Relaxed structures from a DFT study of Mo on Au's site at the 1/2⟨110⟩ 60° dislocation in Au (Fm-3m)

They can include metastable forms and reference structures, such as a clean host or a free molecule. Learned potentials proposed many of the starting structures, and made any amorphous part.

The defect in the dipole's cell (Au629Mo, net moment 1 μB), relaxed in PBEsol with the first 423 atoms held:
630
Lattice="43.9403 0 -0.7218 1.2405 28.2963 0.7132 0 0 8.6613" pbc="T T T"
Au 20.598 1.246 -0.286
Au 27.482 3.318 -0.309
Au 32.586 3.256 -0.284
Au 22.343 3.484 -0.265
Au 42.462 10.467 -0.264
Au 44.093 12.923 -0.321
Au 37.706 3.279 -0.156
Au 29.203 5.614 -0.243
Au 34.266 5.583 -0.192
Au 24.117 5.735 -0.234
Au 30.933 7.942 -0.177
Au 25.957 8.037 -0.189
Au 40.888 8.031 -0.162
Au 41.219 1.049 -0.068
Au 39.33 5.637 -0.109
Au 35.922 7.942 -0.146
Au 42.842 3.41 -0.025
Au 19.93 20.302 0.224
Au 3.418 10.666 0.269
Au 1.867 8.208 0.388
Au 1.799 15.387 0.369
Au 20.11 27.293 0.397
Au 0.494 5.775 0.713
Au 44.384 24.811 0.692
Au 2.457 1.239 0.805
Au 4.097 3.591 0.917
Au 23.183 1.144 1.118
Au 7.662 1.351 1.085
Au 30.035 3.273 1.136
Au 18.012 1.334 1.193
Au 12.848 1.4 1.218
Au 35.143 3.259 1.212
Au 24.919 3.391 1.15
Au 19.751 3.582 1.217
Au 31.735 5.588 1.218
Au 26.666 5.664 1.198
Au 21.545 5.822 1.233
Au 5.761 5.899 1.224
Au 43.357 8.107 1.224
Au 40.011 10.398 1.245
Au 41.647 12.837 1.196
Au 43.294 15.285 1.17
Au 38.634 0.983 1.28
Au 9.334 3.659 1.262
Au 14.542 3.7 1.284
Au 36.798 5.597 1.295
Au 16.305 5.97 1.303
Au 33.429 7.931 1.283
Au 28.44 7.978 1.257
Au 38.409 7.977 1.301
Au 23.492 8.119 1.263
Au 18.646 8.322 1.307
Au 25.274 10.454 1.323
Au 43.805 1.14 1.448
Au 40.27 3.332 1.357
Au 41.872 5.698 1.374
Au 11.007 5.981 1.366
Au 9.122 8.33 1.445
Au 13.89 8.419 1.369
Au 20.42 10.669 1.357
Au 15.572 10.831 1.417
Au 22.11 13.006 1.426
Au 10.721 10.801 1.496
Au 12.356 13.234 1.533
Au 17.24 13.196 1.471
Au 18.917 15.545 1.533
Au 4.005 22.616 1.545
Au 2.067 27.171 1.468
Au 5.866 10.718 1.619
Au 7.485 13.149 1.627
Au 9.132 15.587 1.625
Au 14.023 15.634 1.564
Au 10.79 18.008 1.618
Au 15.715 18.008 1.606
Au 7.477 20.34 1.625
Au 12.456 20.394 1.639
Au 9.081 22.722 1.625
Au 5.604 24.982 1.56
Au 7.237 27.334 1.633
Au 4.296 8.295 1.67
Au 4.246 15.476 1.737
Au 5.88 17.917 1.686
Au 2.531 20.204 1.712
Au 17.445 20.357 1.665
Au 14.144 22.739 1.703
Au 19.211 22.674 1.725
Au 10.732 25.063 1.705
Au 0.971 10.565 1.813
Au 2.598 13.026 1.765
Au 0.98 17.745 1.847
Au 20.953 24.951 1.775
Au 15.841 25.058 1.786
Au 22.688 27.201 1.808
Au 12.407 27.382 1.825
Au 17.54 27.356 1.858
Au 43.414 27.073 2.108
Au 1.488 3.501 2.22
Au 3.093 5.848 2.314
Au 5.052 1.319 2.366
Au 20.598 1.246 2.601
Au 10.262 1.38 2.627
Au 27.482 3.318 2.578
Au 32.586 3.256 2.603
Au 22.343 3.484 2.622
Au 6.723 3.623 2.591
Au 29.203 5.614 2.644
Au 42.462 10.467 2.623
Au 44.093 12.923 2.566
Au 44.024 20.101 2.555
Au 15.429 1.388 2.66
Au 37.706 3.279 2.731
Au 11.938 3.695 2.737
Au 17.148 3.66 2.698
Au 34.266 5.583 2.695
Au 24.117 5.735 2.653
Au 18.942 5.908 2.709
Au 30.933 7.942 2.711
Au 35.922 7.942 2.741
Au 25.957 8.037 2.698
Au 40.888 8.031 2.725
Au 21.054 8.219 2.725
Au 41.219 1.049 2.819
Au 39.33 5.637 2.779
Au 8.383 5.939 2.796
Au 13.651 5.997 2.784
Au 11.514 8.386 2.846
Au 16.263 8.397 2.781
Au 22.843 10.556 2.78
Au 17.998 10.77 2.828
Au 42.842 3.41 2.863
Au 13.146 10.839 2.897
Au 19.678 13.114 2.891
Au 14.798 13.238 2.943
Au 1.439 22.538 2.922
Au 3.031 24.902 2.941
Au 6.713 8.3 2.967
Au 8.297 10.752 2.992
Au 9.92 13.196 3.019
Au 11.576 15.624 3.033
Au 16.472 15.608 2.99
Au 18.173 17.963 3.049
Au 6.548 22.679 3.028
Au 4.653 27.264 2.984
Au 5.044 13.1 3.134
Au 6.69 15.538 3.118
Au 8.333 17.971 3.086
Au 13.252 18.023 3.052
Au 4.998 20.283 3.091
Au 19.93 20.302 3.111
Au 9.963 20.378 3.069
Au 14.952 20.387 3.098
Au 11.613 22.74 3.112
Au 8.168 25.039 3.072
Au 3.418 10.666 3.156
Au 3.428 17.845 3.199
Au 16.676 22.719 3.165
Au 18.393 25.019 3.232
Au 13.289 25.069 3.204
Au 9.827 27.364 3.191
Au 1.867 8.208 3.275
Au 1.799 15.387 3.256
Au 20.11 27.293 3.284
Au 14.975 27.384 3.3
Au 0.494 5.775 3.6
Au 44.384 24.811 3.579
Au 2.457 1.239 3.692
Au 4.097 3.591 3.804
Au 23.183 1.144 4.005
Au 7.662 1.351 3.972
Au 30.035 3.273 4.023
Au 24.919 3.391 4.037
Au 18.012 1.334 4.08
Au 12.848 1.4 4.105
Au 35.143 3.259 4.099
Au 19.751 3.582 4.104
Au 9.334 3.659 4.149
Au 31.735 5.588 4.105
Au 26.666 5.664 4.085
Au 21.545 5.822 4.12
Au 5.761 5.899 4.111
Au 28.44 7.978 4.144
Au 43.357 8.107 4.111
Au 40.011 10.398 4.132
Au 41.647 12.837 4.083
Au 43.294 15.285 4.057
Au 38.634 0.983 4.167
Au 40.27 3.332 4.244
Au 14.542 3.7 4.171
Au 36.798 5.597 4.182
Au 16.305 5.97 4.191
Au 33.429 7.931 4.17
Au 38.409 7.977 4.188
Au 23.492 8.119 4.15
Au 18.646 8.322 4.194
Au 25.274 10.454 4.21
Au 20.42 10.669 4.245
Au 43.805 1.14 4.335
Au 41.872 5.698 4.261
Au 11.007 5.981 4.253
Au 9.122 8.33 4.332
Au 13.89 8.419 4.257
Au 15.572 10.831 4.304
Au 22.11 13.006 4.313
Au 10.721 10.801 4.383
Au 12.356 13.234 4.42
Au 17.24 13.196 4.358
Au 18.917 15.545 4.42
Au 4.005 22.616 4.433
Au 5.604 24.982 4.447
Au 2.067 27.171 4.355
Au 5.866 10.718 4.506
Au 7.485 13.149 4.514
Au 9.132 15.587 4.512
Au 14.023 15.634 4.451
Au 10.79 18.008 4.505
Au 15.715 18.008 4.493
Au 7.477 20.34 4.512
Au 12.456 20.394 4.526
Au 9.081 22.722 4.512
Au 7.237 27.334 4.52
Au 4.296 8.295 4.557
Au 4.246 15.476 4.624
Au 5.88 17.917 4.573
Au 2.531 20.204 4.599
Au 17.445 20.357 4.552
Au 14.144 22.739 4.59
Au 19.211 22.674 4.612
Au 10.732 25.063 4.592
Au 0.971 10.565 4.7
Au 2.598 13.026 4.652
Au 0.98 17.745 4.734
Au 20.953 24.951 4.662
Au 15.841 25.058 4.673
Au 22.688 27.201 4.695
Au 12.407 27.382 4.712
Au 17.54 27.356 4.746
Au 43.414 27.073 4.996
Au 1.488 3.501 5.107
Au 3.093 5.848 5.201
Au 5.052 1.319 5.253
Au 44.024 20.101 5.442
Au 20.598 1.246 5.488
Au 10.262 1.38 5.514
Au 15.429 1.388 5.547
Au 27.482 3.318 5.465
Au 32.586 3.256 5.49
Au 22.343 3.484 5.51
Au 6.723 3.623 5.478
Au 29.203 5.614 5.531
Au 24.117 5.735 5.54
Au 42.462 10.467 5.51
Au 44.093 12.923 5.453
Au 37.706 3.279 5.618
Au 11.938 3.695 5.624
Au 17.148 3.66 5.586
Au 34.266 5.583 5.582
Au 18.942 5.908 5.596
Au 30.933 7.942 5.598
Au 35.922 7.942 5.628
Au 25.957 8.037 5.586
Au 40.888 8.031 5.612
Au 21.054 8.219 5.612
Au 41.219 1.049 5.706
Au 39.33 5.637 5.666
Au 8.383 5.94 5.683
Au 13.651 5.997 5.671
Au 11.514 8.386 5.733
Au 16.263 8.397 5.668
Au 22.843 10.556 5.667
Au 17.998 10.77 5.715
Au 42.842 3.41 5.75
Au 13.145 10.839 5.784
Au 19.678 13.114 5.778
Au 14.798 13.238 5.83
Au 1.439 22.538 5.809
Au 3.031 24.902 5.828
Au 6.713 8.3 5.855
Au 8.297 10.752 5.879
Au 9.92 13.196 5.906
Au 11.576 15.624 5.92
Au 16.472 15.608 5.877
Au 13.252 18.023 5.939
Au 18.173 17.963 5.936
Au 6.548 22.679 5.916
Au 4.653 27.264 5.871
Au 3.418 10.666 6.043
Au 5.044 13.1 6.021
Au 6.69 15.538 6.005
Au 8.333 17.971 5.973
Au 4.998 20.283 5.978
Au 19.93 20.302 5.998
Au 9.963 20.378 5.956
Au 14.952 20.387 5.985
Au 11.613 22.74 5.999
Au 8.168 25.039 5.959
Au 1.799 15.387 6.143
Au 3.428 17.845 6.086
Au 16.676 22.719 6.052
Au 18.393 25.019 6.119
Au 13.289 25.069 6.091
Au 9.827 27.364 6.078
Au 1.867 8.208 6.162
Au 20.11 27.293 6.171
Au 14.975 27.384 6.187
Au 0.494 5.775 6.487
Au 44.384 24.811 6.466
Au 2.457 1.239 6.579
Au 4.097 3.591 6.692
Au 23.183 1.144 6.893
Au 7.662 1.351 6.859
Au 30.035 3.273 6.91
Au 24.919 3.391 6.925
Au 43.294 15.285 6.944
Au 18.012 1.334 6.968
Au 12.848 1.4 6.992
Au 35.143 3.259 6.987
Au 19.751 3.582 6.991
Au 9.334 3.659 7.037
Au 31.735 5.588 6.992
Au 26.666 5.664 6.973
Au 21.545 5.822 7.007
Au 5.761 5.899 6.998
Au 28.44 7.978 7.031
Au 23.492 8.119 7.038
Au 43.357 8.107 6.999
Au 40.011 10.398 7.019
Au 41.647 12.837 6.971
Au 38.634 0.983 7.053
Au 40.27 3.332 7.131
Au 14.542 3.7 7.058
Au 36.798 5.597 7.069
Au 41.872 5.698 7.149
Au 11.007 5.981 7.14
Au 16.305 5.97 7.078
Au 33.429 7.931 7.057
Au 38.409 7.977 7.075
Au 18.646 8.322 7.081
Au 13.89 8.419 7.144
Au 25.274 10.454 7.098
Au 20.42 10.669 7.131
Au 43.805 1.14 7.223
Au 9.122 8.33 7.219
Au 15.572 10.831 7.191
Au 22.11 13.006 7.2
Au 17.24 13.196 7.245
Au 2.067 27.171 7.242
Au 10.721 10.801 7.27
Au 12.356 13.234 7.307
Au 18.917 15.545 7.307
Au 14.023 15.634 7.338
Au 4.005 22.616 7.32
Au 5.604 24.982 7.334
Au 4.296 8.295 7.444
Au 5.866 10.718 7.393
Au 7.485 13.149 7.402
Au 9.132 15.587 7.399
Au 10.79 18.008 7.392
Au 15.715 18.008 7.38
Au 7.477 20.34 7.399
Au 12.456 20.394 7.413
Au 17.445 20.357 7.439
Au 9.081 22.722 7.399
Au 7.237 27.334 7.407
Au 2.598 13.026 7.539
Au 4.246 15.476 7.511
Au 5.88 17.917 7.461
Au 2.531 20.204 7.486
Au 14.144 22.739 7.477
Au 19.211 22.674 7.499
Au 20.953 24.951 7.549
Au 10.732 25.063 7.479
Au 0.971 10.565 7.586
Au 0.98 17.745 7.621
Au 15.841 25.058 7.56
Au 22.688 27.201 7.582
Au 12.407 27.382 7.599
Au 17.54 27.356 7.633
Au 43.414 27.073 7.883
Au 1.488 3.502 7.994
Au 5.052 1.319 8.14
Au 3.093 5.848 8.088
Au 44.024 20.101 8.33
Au 10.262 1.38 8.401
Au 15.429 1.388 8.434
Au 6.723 3.623 8.365
Au 11.938 3.695 8.511
Au 17.148 3.66 8.472
Au 18.942 5.908 8.483
Au 21.054 8.219 8.499
Au 8.383 5.939 8.569
Au 13.651 5.997 8.558
Au 11.514 8.386 8.62
Au 16.263 8.397 8.555
Au 22.843 10.556 8.554
Au 17.998 10.77 8.602
Au 6.713 8.3 8.741
Au 13.146 10.839 8.671
Au 19.678 13.114 8.665
Au 14.798 13.238 8.717
Au 1.439 22.538 8.695
Au 3.031 24.902 8.715
Au 8.297 10.752 8.766
Au 9.92 13.196 8.793
Au 11.576 15.624 8.807
Au 16.472 15.608 8.764
Au 13.252 18.023 8.826
Au 18.173 17.963 8.823
Au 9.963 20.378 8.843
Au 6.548 22.679 8.802
Au 8.168 25.039 8.846
Au 4.653 27.264 8.757
Au 5.044 13.1 8.908
Au 6.69 15.538 8.892
Au 8.333 17.971 8.86
Au 4.998 20.283 8.865
Au 14.952 20.387 8.872
Au 11.613 22.74 8.886
Au 16.676 22.719 8.939
Au 3.428 17.845 8.973
Au 18.393 25.019 9.006
Au 13.289 25.069 8.977
Au 9.827 27.364 8.965
Au 14.975 27.384 9.074
Au 30.898 0.943 -0.378
Au 25.765 1.047 -0.36
Au 36.045 0.956 -0.275
Au 37.557 10.346 -0.157
Au 39.202 12.779 -0.185
Au 40.847 15.215 -0.2
Au 42.472 17.647 -0.218
Au 32.637 10.307 -0.125
Au 27.72 10.377 -0.126
Au 29.423 12.733 -0.066
Au 34.315 12.703 -0.102
Au 35.973 15.121 -0.083
Au 37.602 17.567 -0.056
Au 24.543 12.894 -0.036
Au 31.097 15.107 -0.016
Au 26.22 15.233 0.033
Au 32.752 17.517 0.02
Au 39.172 20.021 -0.026
Au 21.354 15.452 0.074
Au 27.899 17.574 0.097
Au 23.051 17.791 0.143
Au 29.651 19.942 0.124
Au 34.36 19.942 0.063
Au 32.208 22.27 0.105
Au 37.497 22.381 0.136
Au 24.847 20.129 0.201
Au 26.925 22.434 0.212
Au 33.921 24.617 0.191
Au 28.723 24.674 0.218
Au 21.759 22.607 0.271
Au 39.15 24.699 0.326
Au 23.528 24.861 0.303
Au 30.448 26.932 0.263
Au 35.606 26.939 0.295
Au 25.275 27.099 0.323
Au 40.818 27.001 0.545
Au 42.771 22.469 0.58
Au 33.465 0.939 1.094
Au 28.335 0.978 1.061
Au 30.175 10.326 1.318
Au 35.099 10.314 1.308
Au 36.759 12.732 1.307
Au 38.408 15.167 1.307
Au 40.028 17.6 1.319
Au 41.596 20.023 1.271
Au 31.869 12.7 1.364
Au 26.978 12.797 1.392
Au 33.534 15.101 1.398
Au 35.171 17.527 1.434
Au 28.655 15.14 1.455
Au 23.787 15.341 1.498
Au 30.315 17.49 1.522
Au 32.01 19.888 1.517
Au 36.763 19.99 1.493
Au 25.476 17.679 1.565
Au 20.62 17.888 1.601
Au 27.257 20.024 1.619
Au 34.864 22.339 1.563
Au 29.539 22.361 1.622
Au 31.332 24.607 1.635
Au 22.394 20.223 1.656
Au 40.109 22.419 1.69
Au 24.323 22.523 1.693
Au 36.53 24.658 1.662
Au 26.117 24.764 1.706
Au 33.02 26.92 1.703
Au 27.862 27.004 1.728
Au 38.203 26.966 1.83
Au 41.771 24.728 1.988
Au 30.898 0.94 2.509
Au 25.765 1.05 2.527
Au 36.042 0.955 2.612
Au 37.556 10.348 2.731
Au 39.202 12.777 2.702
Au 40.849 15.214 2.687
Au 42.474 17.648 2.669
Au 32.637 10.306 2.76
Au 27.719 10.375 2.761
Au 29.422 12.726 2.823
Au 34.316 12.699 2.787
Au 35.968 15.129 2.8
Au 37.592 17.57 2.827
Au 24.541 12.893 2.851
Au 31.1 15.09 2.875
Au 26.218 15.23 2.921
Au 32.747 17.496 2.924
Au 39.185 20.021 2.859
Au 21.355 15.452 2.961
Au 27.891 17.574 2.986
Au 23.055 17.791 3.031
Au 29.652 19.932 3.024
Au 34.364 19.939 2.974
Au 32.217 22.307 3.019
Au 37.487 22.378 3.019
Au 24.828 20.127 3.084
Au 26.914 22.434 3.1
Au 33.922 24.62 3.074
Au 28.725 24.679 3.107
Au 30.442 26.945 3.147
Au 21.754 22.605 3.158
Au 39.145 24.695 3.211
Au 23.527 24.862 3.19
Au 35.602 26.937 3.182
Au 25.274 27.1 3.211
Au 40.816 26.998 3.431
Au 42.775 22.469 3.466
Au 33.464 0.939 3.982
Au 28.335 0.977 3.954
Au 30.175 10.325 4.206
Au 35.1 10.311 4.198
Au 36.758 12.736 4.192
Au 38.408 15.168 4.191
Au 40.026 17.601 4.201
Au 41.597 20.023 4.165
Au 31.87 12.696 4.252
Au 26.979 12.797 4.28
Au 28.655 15.143 4.343
Au 33.533 15.107 4.291
Au 35.17 17.527 4.327
Au 23.788 15.341 4.387
Au 30.318 17.491 4.391
Au 36.761 19.988 4.374
Au 25.477 17.68 4.457
Au 20.62 17.888 4.486
Au 32.002 19.9 4.476
Au 27.253 20.023 4.495
Au 34.867 22.341 4.451
Au 29.532 22.366 4.492
Au 31.332 24.61 4.519
Au 22.395 20.224 4.552
Au 40.112 22.419 4.574
Au 24.324 22.523 4.577
Au 36.532 24.658 4.55
Au 26.119 24.763 4.594
Au 33.02 26.918 4.592
Au 27.862 27.004 4.615
Au 38.203 26.966 4.718
Au 41.772 24.727 4.873
Au 30.898 0.941 5.395
Au 25.765 1.047 5.413
Au 36.045 0.956 5.499
Au 32.637 10.305 5.648
Au 37.557 10.349 5.617
Au 27.719 10.376 5.649
Au 39.202 12.779 5.589
Au 40.847 15.215 5.574
Au 42.471 17.647 5.556
Au 29.421 12.731 5.712
Au 34.314 12.704 5.67
Au 24.543 12.895 5.738
Au 35.973 15.123 5.685
Au 37.602 17.568 5.71
Au 39.17 20.021 5.744
Au 31.097 15.101 5.765
Au 26.222 15.233 5.81
Au 21.355 15.452 5.849
Au 32.748 17.521 5.832
Au 27.902 17.579 5.873
Au 23.052 17.79 5.919
Au 29.648 19.956 5.924
Au 34.355 19.951 5.885
Au 32.196 22.277 5.931
Au 37.497 22.38 5.904
Au 24.846 20.129 5.97
Au 26.926 22.435 5.99
Au 21.759 22.607 6.046
Au 33.922 24.616 5.957
Au 28.723 24.674 6
Au 30.447 26.932 6.034
Au 39.149 24.696 6.098
Au 23.529 24.861 6.077
Au 35.607 26.939 6.069
Au 25.275 27.098 6.098
Au 40.817 27 6.318
Au 42.775 22.467 6.355
Au 28.338 0.973 6.839
Au 33.465 0.941 6.87
Au 41.59 20.023 7.048
Au 30.176 10.327 7.092
Au 35.099 10.316 7.083
Au 31.869 12.698 7.139
Au 36.759 12.731 7.08
Au 38.407 15.168 7.08
Au 40.027 17.6 7.091
Au 26.979 12.801 7.167
Au 33.536 15.098 7.173
Au 28.664 15.162 7.23
Au 35.197 17.506 7.206
Au 23.788 15.341 7.273
Au 30.341 17.553 7.287
Au 25.476 17.679 7.341
Mo 31.997 19.879 7.325
Au 36.764 19.989 7.264
Au 34.892 22.354 7.34
Au 20.617 17.889 7.374
Au 27.253 20.023 7.389
Au 22.404 20.225 7.434
Au 29.592 22.366 7.392
Au 31.348 24.62 7.409
Au 36.534 24.662 7.438
Au 40.112 22.419 7.463
Au 24.328 22.522 7.466
Au 26.12 24.763 7.481
Au 33.028 26.924 7.479
Au 27.863 27.006 7.502
Au 38.205 26.966 7.604
Au 41.773 24.728 7.76
